Simulation summary

compound & space group & method & result \\
\hline
Hf2Ni2Sn & Cmmm & r²SCAN & ħω_p 4.51 eV; root-mean-square Fermi velocity 5.26 ×10⁵ m/s; ρλ 13.3 ×10⁻¹⁶ Ω m²; minimum plasma frequency 2.62 eV; highest plasma frequency ω$_p$ in any direction 6.14 eV; product of resistivity and electron mean free path along the most favourable axis 7.67 ×10⁻¹⁶ Ω m² \\
GaRhNiLaSb & P4/nmm & r²SCAN & ħω_p 3.23 eV; root-mean-square Fermi velocity 3.89 ×10⁵ m/s; ρλ 20.2 ×10⁻¹⁶ Ω m²; minimum plasma frequency 2.57 eV; highest plasma frequency ω$_p$ in any direction 3.52 eV; product of resistivity and electron mean free path along the most favourable axis 18.1 ×10⁻¹⁶ Ω m² \\
AgPd$_2$Y$_8$ & C2/m & r²SCAN & ħω_p 2.23 eV; root-mean-square Fermi velocity 2.31 ×10⁵ m/s; ρλ 24.1 ×10⁻¹⁶ Ω m²; minimum plasma frequency 1.83 eV; highest plasma frequency ω$_p$ in any direction 2.64 eV; product of resistivity and electron mean free path along the most favourable axis 17.5 ×10⁻¹⁶ Ω m² \\
1T-palladium diselenide & P$\bar{3}$m1 & r²SCAN+rVV10 & ħω_p 4.46 eV; root-mean-square Fermi velocity 6.19 ×10⁵ m/s; ρλ 16.0 ×10⁻¹⁶ Ω m²; minimum plasma frequency 4.18 eV; highest plasma frequency ω$_p$ in any direction 4.59 eV; product of resistivity and electron mean free path along the most favourable axis 15.3 ×10⁻¹⁶ Ω m² \\
NbMnTe$_4$ & P2/m & r²SCAN+rVV10 & ħω_p 2.49 eV; root-mean-square Fermi velocity 4.20 ×10⁵ m/s; ρλ 35.9 ×10⁻¹⁶ Ω m²; minimum plasma frequency 2.08 eV; highest plasma frequency ω$_p$ in any direction 2.71 eV; product of resistivity and electron mean free path along the most favourable axis 30.8 ×10⁻¹⁶ Ω m² \\
Mo$_3$Hf$_2$Si$_4$ & P2$_1$/c & r²SCAN & ħω_p 2.75 eV; root-mean-square Fermi velocity 2.71 ×10⁵ m/s; ρλ 19.2 ×10⁻¹⁶ Ω m²; minimum plasma frequency 2.48 eV; highest plasma frequency ω$_p$ in any direction 2.89 eV; product of resistivity and electron mean free path along the most favourable axis 17.2 ×10⁻¹⁶ Ω m² \\
Be$_2$Au$_2$Cu$_3$ & C2/m & r²SCAN & ħω_p 6.80 eV; root-mean-square Fermi velocity 9.51 ×10⁵ m/s; ρλ 10.5 ×10⁻¹⁶ Ω m²; minimum plasma frequency 5.87 eV; highest plasma frequency ω$_p$ in any direction 8.02 eV; product of resistivity and electron mean free path along the most favourable axis 7.61 ×10⁻¹⁶ Ω m² \\
In$_2$Au$_5$Sr & Immm & r²SCAN & ħω_p 5.27 eV; root-mean-square Fermi velocity 8.97 ×10⁵ m/s; ρλ 16.5 ×10⁻¹⁶ Ω m²; minimum plasma frequency 4.81 eV; highest plasma frequency ω$_p$ in any direction 5.77 eV; product of resistivity and electron mean free path along the most favourable axis 14.1 ×10⁻¹⁶ Ω m² \\
Cr3NiN & P21/m & r²SCAN & ħω_p 1.88 eV; root-mean-square Fermi velocity 1.66 ×10⁵ m/s; ρλ 24.4 ×10⁻¹⁶ Ω m²; minimum plasma frequency 1.22 eV; highest plasma frequency ω$_p$ in any direction 2.18 eV; product of resistivity and electron mean free path along the most favourable axis 18.6 ×10⁻¹⁶ Ω m² \\
Ni$_2$CoW & Cmcm & r²SCAN & ħω_p 2.54 eV; root-mean-square Fermi velocity 2.68 ×10⁵ m/s; ρλ 23.1 ×10⁻¹⁶ Ω m²; minimum plasma frequency 2.04 eV; highest plasma frequency ω$_p$ in any direction 3.14 eV; product of resistivity and electron mean free path along the most favourable axis 16.1 ×10⁻¹⁶ Ω m² \\
Mg6Ag3Zn & P21/m & r²SCAN & ħω_p 6.41 eV; root-mean-square Fermi velocity 10.5 ×10⁵ m/s; ρλ 13.2 ×10⁻¹⁶ Ω m²; minimum plasma frequency 5.94 eV; highest plasma frequency ω$_p$ in any direction 6.86 eV; product of resistivity and electron mean free path along the most favourable axis 11.6 ×10⁻¹⁶ Ω m² \\
Mg$_4$CaBa$_5$ & P4/mmm & r²SCAN & ħω_p 2.87 eV; root-mean-square Fermi velocity 4.09 ×10⁵ m/s; ρλ 25.4 ×10⁻¹⁶ Ω m²; minimum plasma frequency 2.13 eV; highest plasma frequency ω$_p$ in any direction 3.18 eV; product of resistivity and electron mean free path along the most favourable axis 20.4 ×10⁻¹⁶ Ω m² \\
Hf4AlC2Sb & P-6m2 & r²SCAN & ħω_p 4.21 eV; root-mean-square Fermi velocity 6.34 ×10⁵ m/s; ρλ 18.0 ×10⁻¹⁶ Ω m²; minimum plasma frequency 1.85 eV; highest plasma frequency ω$_p$ in any direction 4.99 eV; product of resistivity and electron mean free path along the most favourable axis 13.0 ×10⁻¹⁶ Ω m² \\
La2Y2Ag & I4/mmm & r²SCAN & ħω_p 3.47 eV; root-mean-square Fermi velocity 3.97 ×10⁵ m/s; ρλ 17.2 ×10⁻¹⁶ Ω m²; minimum plasma frequency 2.31 eV; highest plasma frequency ω$_p$ in any direction 3.92 eV; product of resistivity and electron mean free path along the most favourable axis 13.8 ×10⁻¹⁶ Ω m² \\
In$_3$ZnCa$_3$ & C2/m & r²SCAN & ħω_p 3.38 eV; root-mean-square Fermi velocity 4.80 ×10⁵ m/s; ρλ 22.1 ×10⁻¹⁶ Ω m²; minimum plasma frequency 2.14 eV; highest plasma frequency ω$_p$ in any direction 4.87 eV; product of resistivity and electron mean free path along the most favourable axis 11.4 ×10⁻¹⁶ Ω m² \\
ZnCu$_{14}$Pt & Amm2 & r²SCAN & ħω_p 5.67 eV; root-mean-square Fermi velocity 7.15 ×10⁵ m/s; ρλ 12.1 ×10⁻¹⁶ Ω m²; minimum plasma frequency 5.09 eV; highest plasma frequency ω$_p$ in any direction 6.12 eV; product of resistivity and electron mean free path along the most favourable axis 10.6 ×10⁻¹⁶ Ω m² \\
InCuBa$_3$ & C2/m & r²SCAN & ħω_p 1.98 eV; root-mean-square Fermi velocity 3.08 ×10⁵ m/s; ρλ 44.7 ×10⁻¹⁶ Ω m²; minimum plasma frequency 1.29 eV; highest plasma frequency ω$_p$ in any direction 2.72 eV; product of resistivity and electron mean free path along the most favourable axis 29.1 ×10⁻¹⁶ Ω m² \\
Pt$_3$Ni$_2$Mn$_3$ & Immm & r²SCAN & ħω_p 2.98 eV; root-mean-square Fermi velocity 3.81 ×10⁵ m/s; ρλ 22.8 ×10⁻¹⁶ Ω m²; minimum plasma frequency 1.92 eV; highest plasma frequency ω$_p$ in any direction 3.75 eV; product of resistivity and electron mean free path along the most favourable axis 14.7 ×10⁻¹⁶ Ω m² \\
SrBaSi$_2$ & Amm2 & r²SCAN & ħω_p 2.04 eV; root-mean-square Fermi velocity 4.19 ×10⁵ m/s; ρλ 54.2 ×10⁻¹⁶ Ω m²; minimum plasma frequency 1.09 eV; highest plasma frequency ω$_p$ in any direction 2.81 eV; product of resistivity and electron mean free path along the most favourable axis 34.4 ×10⁻¹⁶ Ω m² \\
Y166 & P6/mmm, #191 & r²SCAN & ħω_p 3.73 eV; root-mean-square Fermi velocity 4.09 ×10⁵ m/s; ρλ 17.3 ×10⁻¹⁶ Ω m²; minimum plasma frequency 3.30 eV; highest plasma frequency ω$_p$ in any direction 3.93 eV; product of resistivity and electron mean free path along the most favourable axis 15.0 ×10⁻¹⁶ Ω m² \\
PtRuLa$_4$ & C2/c & r²SCAN & ħω_p 2.06 eV; root-mean-square Fermi velocity 2.62 ×10⁵ m/s; ρλ 33.2 ×10⁻¹⁶ Ω m²; minimum plasma frequency 1.99 eV; highest plasma frequency ω$_p$ in any direction 2.12 eV; product of resistivity and electron mean free path along the most favourable axis 31.2 ×10⁻¹⁶ Ω m² \\
Bi$_2$In$_2$Mg & Cm & r²SCAN+rVV10 & ħω_p 3.06 eV; root-mean-square Fermi velocity 6.57 ×10⁵ m/s; ρλ 37.7 ×10⁻¹⁶ Ω m²; minimum plasma frequency 2.10 eV; highest plasma frequency ω$_p$ in any direction 3.92 eV; product of resistivity and electron mean free path along the most favourable axis 24.2 ×10⁻¹⁶ Ω m² \\
YFePdGe2 & I-4m2 & r²SCAN & ħω_p 1.93 eV; root-mean-square Fermi velocity 2.55 ×10⁵ m/s; ρλ 34.7 ×10⁻¹⁶ Ω m²; minimum plasma frequency 1.93 eV; highest plasma frequency ω$_p$ in any direction 1.94 eV; product of resistivity and electron mean free path along the most favourable axis 33.9 ×10⁻¹⁶ Ω m² \\
CrTiSb & Pnma & r²SCAN & ħω_p 1.26 eV; root-mean-square Fermi velocity 2.14 ×10⁵ m/s; ρλ 70.6 ×10⁻¹⁶ Ω m²; minimum plasma frequency 0.67 eV; highest plasma frequency ω$_p$ in any direction 1.54 eV; product of resistivity and electron mean free path along the most favourable axis 47.4 ×10⁻¹⁶ Ω m² \\
Y3Co4Si4 & I-43m & r²SCAN & ħω_p 2.10 eV; root-mean-square Fermi velocity 2.62 ×10⁵ m/s; ρλ 31.2 ×10⁻¹⁶ Ω m² \\
Rh$_3$ScY$_2$ & P4/mmm & r²SCAN & ħω_p 4.62 eV; root-mean-square Fermi velocity 6.29 ×10⁵ m/s; ρλ 15.6 ×10⁻¹⁶ Ω m²; minimum plasma frequency 4.45 eV; highest plasma frequency ω$_p$ in any direction 4.95 eV; product of resistivity and electron mean free path along the most favourable axis 13.9 ×10⁻¹⁶ Ω m² \\
Sr2SnSi2 & Cmmm & r²SCAN & ħω_p 3.99 eV; root-mean-square Fermi velocity 7.50 ×10⁵ m/s; ρλ 25.0 ×10⁻¹⁶ Ω m²; minimum plasma frequency 3.41 eV; highest plasma frequency ω$_p$ in any direction 4.64 eV; product of resistivity and electron mean free path along the most favourable axis 19.7 ×10⁻¹⁶ Ω m² \\
Ca2Pt2Bi & C2/c & r²SCAN & ħω_p 3.09 eV; root-mean-square Fermi velocity 4.59 ×10⁵ m/s; ρλ 25.1 ×10⁻¹⁶ Ω m²; minimum plasma frequency 2.18 eV; highest plasma frequency ω$_p$ in any direction 4.01 eV; product of resistivity and electron mean free path along the most favourable axis 15.9 ×10⁻¹⁶ Ω m² \\
Zn$_2$Cu$_2$Sc & I4/mmm & r²SCAN & ħω_p 6.75 eV; root-mean-square Fermi velocity 7.47 ×10⁵ m/s; ρλ 8.45 ×10⁻¹⁶ Ω m²; minimum plasma frequency 6.15 eV; highest plasma frequency ω$_p$ in any direction 7.03 eV; product of resistivity and electron mean free path along the most favourable axis 7.74 ×10⁻¹⁶ Ω m² \\
MgZrAu & P-62m & r²SCAN & ħω_p 3.03 eV; root-mean-square Fermi velocity 2.79 ×10⁵ m/s; ρλ 18.0 ×10⁻¹⁶ Ω m²; minimum plasma frequency 2.06 eV; highest plasma frequency ω$_p$ in any direction 4.37 eV; product of resistivity and electron mean free path along the most favourable axis 10.3 ×10⁻¹⁶ Ω m² \\
AuPd$_4$Mg & Cmmm & r²SCAN & ħω_p 5.08 eV; root-mean-square Fermi velocity 5.21 ×10⁵ m/s; ρλ 11.4 ×10⁻¹⁶ Ω m²; minimum plasma frequency 4.90 eV; highest plasma frequency ω$_p$ in any direction 5.22 eV; product of resistivity and electron mean free path along the most favourable axis 10.3 ×10⁻¹⁶ Ω m² \\
Ru$_3$WSc$_2$ & P$\bar{3}$m1 & r²SCAN & ħω_p 3.95 eV; root-mean-square Fermi velocity 6.57 ×10⁵ m/s; ρλ 21.0 ×10⁻¹⁶ Ω m²; minimum plasma frequency 3.87 eV; highest plasma frequency ω$_p$ in any direction 4.11 eV; product of resistivity and electron mean free path along the most favourable axis 19.7 ×10⁻¹⁶ Ω m² \\